First-principles data

According to r²SCAN+rVV10, ZnSe2(110) on top of hexagonal MoTe2(0001) has a work of separation of 0.313 J/m², a shortest distance across of 3.03 Å and an interface dipole of 0.337 eV.
According to r²SCAN+rVV10, Au(110) on top of AgCu2PS4(010) has a shortest distance across of 2.45 Å and an interface dipole of 0.0670 eV.
At the r²SCAN+rVV10 level, F-43m ZnSe(100) on P21/c Ca3WO6(001), fit 3 shows a work of separation of 1.32 J/m², a shortest distance across of 1.88 Å and an interface dipole of 1.88 eV.
According to r²SCAN+rVV10, ZrRh3(110) on top of BiAlO3(11-20) has a shortest distance across of 2.07 Å.
According to r2SCAN meta-GGA, InNi2Sc (space group Fm-3m, No. 225) has a shear modulus of 60 GPa and a Young's modulus of 157 GPa.
According to r²SCAN+rVV10, CaAg(001) on top of hexagonal Si3N4(10-10) has a shortest distance across of 2.34 Å and an interface dipole of -2.25 eV.
At the r²SCAN+rVV10 level, Im-3m Li(100) on P42/mnm RuO2(110) shows a work of separation of 3.43 J/m², a shortest distance across of 1.80 Å and a contact potential of -2.45 eV.
At the r²SCAN+rVV10 level, P42/mnm TaO2(110) on Cmcm CaSO4(010) shows a shortest distance across of 2.15 Å and an interface dipole of 1.07 eV.
According to r²SCAN+rVV10, CoSi2(110) on top of LuTaO4(010) (remark: this method failed a lab check: work of separation) has a work of separation of 0.682 J/m².
At the r²SCAN+rVV10 level, InGaO3(11-20) on top of BeTe(110) shows a work of separation of 1.30 J/m², a shortest distance across of 1.51 Å and an interface dipole of -1.61 eV.
At the r2SCAN meta-GGA level, AuCu5(001) (space group Cmmm, No. 65) shows a surface energy of 1.57 J/m2.
According to r2SCAN meta-GGA, ordered Ba0.5Sr0.5Pb3 (space group R-3m, No. 166) has a shear modulus of 13 GPa and a Young's modulus of 34 GPa.
At the r²SCAN+rVV10 with HSE06 band edges level, Bi3Se4(0001)/YNbO4(010) (remark: this method failed a lab check: a barrier's change between two metals on one substrate) shows an electron barrier of 1.59 eV and a hole barrier of 3.59 eV.
At the r2SCAN meta-GGA level, PdAs2 (space group Pa-3) shows a density of 7.76 g/cm³, an energy above competing phases of -97 meV/atom, a cohesive energy of 3.62 eV/atom and a states at Fermi level of 0.15 per eV per atom. Measurements on it find a density of 7.93 g/cm³ (pyrite, single crystal, calculated from the measured unit cell).
According to r²SCAN+rVV10, P6/mmm LaCu2(10-10) on Fm-3m NaF(100) (remark: this method failed a lab check: work of separation) has a work of separation of 0.422 J/m².
At the r²SCAN+rVV10 level, SiSe2(010) on top of AgGaSe2(101) shows a work of separation of 0.312 J/m², a shortest distance across of 2.79 Å and an interface dipole of -0.588 eV.